Simulation summary

* bare GaAs (110) slab subjected to +3.0% in-plane strain, neutral In atom on Ga's site, periodic surface cell, 1.44 nm²: r2SCAN+rVV10 mean In–host bond length with In in the top atomic layer 2.61 Å, average bond length between In in the second atomic layer and its host neighbors 2.65 Å, mean In–host bond distance with In in the 3rd atomic layer 2.63 Å, mean In-host bond length, fourth atomic layer 2.62 Å, average In–host bond length for In in the sixth atomic layer 2.62 Å